Computed values

formula & case & method & remark & result \\
\hline
interstitial O in the near-interface region of the Al2O3/GaN(0001) system & 2.2 Å into the GaN from interface 1, the Ga face, (0001), of GaN against Al2O3, bonded to 4 Ga at charge +2, bonded to 3 Ga at charge -2 & HISS & one site in one model; not converged with the cell's size; the same calculation in HSE06 missed its lab check & transition level above valence band of GaN (0/-2) 3.15 eV \\
an O vacancy with added 2 H near the interface of SiO2 on the polar faces of GaN & 0.7 Å into the amorphous SiO2 from interface 1, the Ga face, (0001), of GaN against SiO2 & TASK & one site in one model; a metastable level in HSE06; the same calculation in HSE06 missed its lab check & transition level above valence band of GaN (+2/+1) 1.85 eV; transition level above valence band of GaN (+1/0) 0.35 eV \\
an O vacancy with added NH near the interface of Al2SiO5 on GaN(0001) & 0.8 Å into the amorphous Al2SiO5 from interface 1, the Ga face, (0001), of GaN against Al2SiO5 & r²SCAN & one site in one model; the same calculation in HSE06 missed its lab check & transition level above valence band of GaN (+2/0) 0.55 eV \\